{"formula": "bare W(110) surface", "case": "ordered monolayer of the phosphonic acid C12H27O3P (R-PO(OH)2 → RPO3H* + ½ H2, R = dodecyl), 4.72 molecules/nm², 1 per cell", "xc": "rev-vdW-DF2", "remark": "this kind of calculation missed its lab check; such changes were mostly too negative", "change in work function on coating [eV]": -3.13}
{"formula": "Hf(NEtMe)4 adsorbed on amorphous HfO2 with 6.7 OH per nm²", "case": "coverage 0.42 per nm², reacted: HfC12H33N4 (with H from the surface, on O)", "xc": "r2SCAN+rVV10", "remark": "not checked against measurements; one small patch, and a learned potential made the glass; other products may be lower", "reactive adsorption energy from the gas (negative if exothermic) [eV]": -2.49}
{"formula": "clean TiSi2(001) with the C54 structure", "case": "reaction BuPO3H2 → C4H10O3P* + H* (by C-H scission; BuPO3H2 = butylphosphonic acid), 1.57 nm² supercell, gas pressure 10 Pa", "xc": "transition-state theory on rev-vdW-DF2//r2SCAN+rVV10", "remark": "this method missed its lab check on sticking probabilities; assumes that the H is carried off; other bonds change too; the slab has a lower form; with estimated vibrations", "log10 of the net rate per site in s⁻¹, ignoring competing reactions (150 °C)": -1.0, "log10 of the net rate per site in s⁻¹, ignoring competing reactions (250 °C)": 1.8, "log10 of the net rate per site in s⁻¹, ignoring competing reactions (350 °C)": 3.6, "log10 of the net rate per site in s⁻¹, ignoring competing reactions (450 °C)": 4.1}
{"formula": "gas-phase ion-pair formation e⁻ + SnF4(PMe3) → SnF3(PMe3)⁺ (as loosely held pieces) + F⁻ + e⁻", "xc": "B2GP-PLYP-D3(BJ)//ωB97X-D3(BJ)", "remark": "not checked against measurements", "thermochemical threshold energy at 0 K [eV]": 6.38}